DFT results

compound	space group	case	experiment	method	result
orthorhombic Ge<sub>2</sub>CO<sub>6</sub>	C222	under 7.5 GPa pressure	-	HSE06@PBE	calculated electronic band gap 5.5 eV
LaFe4Sb12	Im-3	+0.75% biaxial strain in the (111) plane	-	PBEsol	N(E) within ~0.4 eV of E<sub>F</sub> 0.359 states/eV per atom; spin polarisation of the electronic states near the Fermi level -36.70 %; maximum local spin moment 0.271 μB; E<sub>strain</sub> 1.343 meV atom⁻¹; mean in-plane normal stress in the tension-positive convention 1.311 GPa
3C-silicon carbide	F-43m	+1.5% equibiaxial strain in (111)	unstrained SiC (3C, F-43m): smallest direct gap = 6.0 eV (298 K)	GW (G0W0@PBE)	calculated E<sub>g</sub>^dir 5.435 eV
KScHf2O6	P4/mmm	-	-	PBEsol	calculated E<sub>g</sub>^dir 2.123 eV
orthorhombic AlGaNSb	Pmc2<sub>1</sub>	-	-	PBE	calculated density 5.145 g/cm^3; average nearest-neighbour interatomic distance 2.152 Å; length of lattice vector a 3.294 Å; cell parameter along the b axis 6.994 Å; lattice parameter c 6.513 Å; average of the 4 shortest interatomic distances from the Sb site 2.759 Å
trigonal GeSSe	P3m1	-	-	rev-vdW-DF2	B<sub>0</sub> 37 GPa
orthorhombic Zr<sub>2</sub>TiO<sub>6</sub>	Immm	under 1.5 GPa pressure	-	MACE-MPA-0 (machine-learned potential)	minimum optical phonon frequency ω<sub>min</sub> at the Γ point (imaginary modes negative) -135.3 cm⁻¹
SnAsSe<sub>3</sub>	-	two-dimensional crystal, uniaxially strained in-plane by +1.2%, normal to a shortest lattice vector	-	LDA	valence band maximum below the vacuum level 5.3 eV
tetragonal ordered Ge<sub>0.8</sub>Si<sub>0.2</sub>	I-4m2	-	-	r²SCAN	enthalpy of formation 0.0 eV per atom
cubic barium zirconate	Pm-3m	+3% equibiaxial strain in (001)	-	r²SCAN	electron effective mass 0.54 m0
AgCuAu	I4mm	-	-	PET-OMAD-S (machine-learned potential)	isotropic shear modulus μ (Hill approximation) 39.16 GPa; polycrystalline Young's modulus (Hill) 107.4 GPa; single-crystal elastic constant C11 201.0 GPa; single-crystal elastic constant C12 101.2 GPa; single-crystal elastic constant C13 124.0 GPa; single-crystal elastic constant C33 157.9 GPa
monoclinic ordered Sn<sub>0.25</sub>Ge<sub>0.75</sub>S<sub>0.25</sub>Se<sub>0.75</sub>	Pm	under 4 GPa pressure	-	rev-vdW-DF2	calculated E<sub>g</sub>^dir 0.712 eV
rock-salt zirconium nitride	Fm-3m	-	-	WC	N(E) within ~0.2 eV of E<sub>F</sub> 0.337 states/eV per atom; mean magnitude of the group velocity on the Fermi surface 10.12 10⁵ m/s
orthorhombic magnesium aluminate	Imma	(010)-plane biaxial strain: +2.4%, cell clamped out of plane	-	rigid-ion Morse (force field)	E<sub>strain</sub> 16.59 meV atom⁻¹; mean in-plane normal stress in the tension-positive convention 11.51 GPa
SnGeSi2O8	Immm	at 6 GPa	-	mBJ	electron effective mass 0.38 m0
tetragonal TiCsICl<sub>2</sub>	P4/mmm	[100] axis strained uniaxially by -0.75%	-	PBEsol	lattice parameter c 5.689 Å; calculated density 4.307 g/cm^3; average nearest-neighbour interatomic distance 2.802 Å; minimum first-shell distance around Ti 2.516 Å; d<sub>max</sub> from Ti to its first coordination shell 2.845 Å; mean transverse normal strain 0.296 %